Calculated properties

Cr2BaO4 [Pmmn], (010) slab / DFT-r2SCAN / vacuum work function: 1.69 eV
Sr2CaSn2N2 [P21/m] / DFT-r2SCAN / formation energy from the elements: -0.71 eV atom⁻¹
Ca4SiAs [P4/mmm] / DFT-r2SCAN / ρ_el-ph (T = 300 K, lowest-resistivity direction): 50.99 μΩ·cm
ordered CdTe0.25Se0.75 [I-42m] / G0W0 with spin-orbit coupling / calculated band-gap energy: 1.50 eV